First-principles data

Mo3ReS8 (Imm2), ε_biax = -1% in the (010) plane / vdW-DF / calculated band gap 0.00 eV
Na2PtC2 (P-3m1) / HSE06@PBE / calculated smallest direct gap 1.067 eV
SnPSe3 (C2/m) / PBE (remark: doubtful: the gap is so narrow that the bands may be inverted) / mean electron effective mass 0.21 m_e
Al2SeS (P-6m2), P-6m2 configuration, 33% heteroatomic pairs / rSCAN / calculated band gap 1.63 eV
NaBiO2 (R-3m) / WC / hole mass (harmonic mean over directions) 2.422 m_e
HfZrN2 (P4/mmm), ε_biax = +2% in the (001) plane / SevenNet-l3i5 (machine-learned potential) / lowest optical phonon at the zone centre (negative if imaginary) 132.9 cm⁻¹
Mg2HgZnS4 (Cm) / PBE+D3 / calculated smallest direct gap 1.680 eV
Sr4P3 (I-43d) / PET-OMat-S (machine-learned potential) / formation energy -1.02 eV/atom